First-principles data

Ga₂GeTe₄, 2D slab
functional: DFT (PBEsol)
N(E) within ~0.2 eV of EF: 0.211 states/eV per atom

AsMn₂PPb₂ (space group Pmm2)
functional: DFT (PBEsol)
N(E) within ~0.2 eV of EF: 0.680 states/eV per atom
highest spin magnetic moment among all atomic sites: 2.797 Bohr magnetons